First-principles data

At the vdW-DF3-opt1 level, Pt substituting for Cu in Sc4ZrCu (P4/mmm) (1 in 4) shows a density of states within about 0.4 eV of the Fermi level of 1.344 states/eV per atom.